C interstitial at the asymmetric Σ75 (3 -4 0)/(2 -11 10) grain boundary in bcc Mo (52.2°), site ranked 11 of 140 from the most stable by a learned potential, 0.67 solute atoms per nm²
functional: r2SCAN
nearest-neighbour C–Mo spacing (minimum): 2.09 Å
Bader charge on the carbon solute: -1.52 e
Voronoi volume of the C solute: 10.1 Å3